First-principles data

- fivefold site of GaF3(01-12), reaction GaCl3* → Ga vacancy + GaCl3(g) at a top Ga atom (originally bonded to 5 F), surface unit cell of 2.01 nm²: ωB97M-V//r2SCAN+rVV10 (remark: not checked against measurements; a state may be metastable) desorption energy (E_des) of the etch product 2.53 eV
- amorphous Al2O3 with 7.2 F per nm², reaction AlCl2* + F* → Al vacancy + AlFCl2(g) at a top Al atom (originally bonded to 2 O and 2 F), 1.11 nm² cell: HSE06-D3(BJ)//r2SCAN+rVV10 (remark: not checked against measurements; a state may be metastable; one patch of a glass that a learned potential made; the surface is metastable, as it has a lower form) desorption energy (E_des) of the etch product 3.18 eV
- (111)-oriented bixbyite In2O3 with a clean surface, reaction InCl3(NH3)* + 3 H* (on O) → In vacancy holding 3 H + InCl3(NH3)(g) at a top In atom (originally bonded to 5 O), surface unit cell of 1.78 nm²: ωB97M-V//r2SCAN+rVV10 (remark: not checked against measurements; a state may be metastable; the last uptake includes an O atom's return to its site) desorption energy (E_des) of the etch product 2.96 eV
- fluorinated monoclinic HfO2(-111), with 18.3 F per nm², reaction Hf(PMe3)* + 4 F* → Hf vacancy + HfF4(PMe3)(g) at a top Hf atom (originally bonded to already come out onto the surface, 6.3 Å from its site, and has 6 F), in a rebuilt form of the surface, 1.31 nm² cell: rev-vdW-DF2//r2SCAN+rVV10 (remark: not checked against measurements; a state may be metastable; the surface has many rebuilt forms, and lower ones may exist; the surface is metastable, as it has a lower form) desorption energy (E_des) of the etch product 2.87 eV
- AlOF (amorphous), reaction Al(HCOO)2* + F* → Al vacancy + AlF(HCOO)2(g) at a top Al atom (originally bonded to 4 F and 2 O), after surface restructuring, in a cell of 1.39 nm²: RPBE//r2SCAN+rVV10 (remark: not checked against measurements; a state may be metastable; one site of one small amorphous model) desorption energy (E_des) of the etch product 2.83 eV
- ScF3(100) (6-fold coordinated site), reaction Sc(CH3)3* → Sc vacancy + Sc(CH3)3(g) at a top Sc atom (originally bonded to 6 F), surface unit cell of 1.62 nm²: HSE06-D3(BJ)//r2SCAN+rVV10 (remark: not checked against measurements; includes a rearrangement of the surface; the vacancy's form may be peculiar to r2SCAN+rVV10) desorption energy (E_des) of the etch product 4.37 eV
- α-AlF3, (11-20) surface, reaction Al(acac)2* + F* → Al vacancy + AlF(acac)2(g) at a top Al atom (originally bonded to 5 F), surface unit cell of 1.39 nm²: rev-vdW-DF2//r2SCAN+rVV10 (remark: not checked against measurements; a state may be metastable) desorption energy (E_des) of the etch product 4.16 eV
- amorphous HfF4, reaction Hf(PMe3)2* + 4 F* → Hf vacancy + HfF4(PMe3)2(g) at a top Hf atom (originally bonded to 6 F), 1.39 nm² cell: rev-vdW-DF2//r2SCAN+rVV10 (remark: not checked against measurements; a state may be metastable; one site of one small amorphous model) desorption energy (E_des) of the etch product 2.46 eV
- fluorinated β-Ga2O3(010) with 11.6 F/nm², reaction Ga(NH3)2* + 3 F* → Ga vacancy + GaF3(NH3)2(g) at a top Ga atom (originally bonded to 3 F and 2 O), surface unit cell of 1.37 nm²: rev-vdW-DF2//r2SCAN+rVV10 (remark: not checked against measurements; a state may be metastable; the surface is metastable, as it has a lower form) desorption energy (E_des) of the etch product 3.77 eV
- uncovered monoclinic HfO2 (-111), reaction Hf(CF3COO)4* + 4 H* (on O) → Hf vacancy holding 4 H + Hf(CF3COO)4(g) at a top Hf atom (originally bonded to 6 O), surface unit cell of 1.31 nm²: HSE06-D3(BJ)//r2SCAN+rVV10 (remark: not checked against measurements; a state may be metastable) desorption energy (E_des) of the etch product 6.60 eV
- β-ZrF4 (100) facet, reaction Zr(Me2amd)2* + 2 F* → Zr vacancy + ZrF2(Me2amd)2(g) (Me2amd = N,N'-dimethylacetamidinate) at a top Zr atom (originally bonded to 6 F), surface unit cell of 1.54 nm²: r2SCAN+rVV10 (remark: not checked against measurements; a state may be metastable) desorption energy (E_des) of the etch product 4.34 eV
- (10-14) surface of NiCl2, reaction Ni(N2H4)* + 2 Cl* → Ni vacancy + NiCl2(N2H4)(g) at a top Ni atom (originally bonded to 5 Cl), surface unit cell of 1.44 nm²: r2SCAN+rVV10 (remark: not checked against measurements) desorption energy (E_des) of the etch product 3.43 eV